First-principles data

WNbO4 (space group P-6m2) (-3% biaxial strain in the (0001) plane) was studied in PBE+D3(BJ), where its lattice constant a equals 2.805 Å, its lattice constant c equals 9.981 Å, its density equals 8.318 g/cm³, its mean distance to the nearest neighbour equals 2.034 Å, its shortest distance from W to its first shell of neighbours equals 2.036 Å and its longest distance from W to its first shell of neighbours equals 2.036 Å.
Mo1 O12 W3 (space group I4mm) (6 GPa) was studied in DFT-PBEsol, where its lattice constant a equals 7.467 Å, its lattice constant c equals 7.744 Å, its density equals 6.457 g/cm³, its mean distance to the nearest neighbour equals 1.819 Å, its shortest distance from Mo to its first shell of neighbours equals 1.734 Å and its longest distance from Mo to its first shell of neighbours equals 1.878 Å.